Calculated properties

Li3AgSi2O6 in P2_1, monoclinic / r²SCAN / average distance from the Si site to its 4 nearest neighbors: 1.635 Å
Cd2Si2BiAs3 in C2 / r²SCAN / average distance from the Si site to its 4 nearest neighbors: 2.451 Å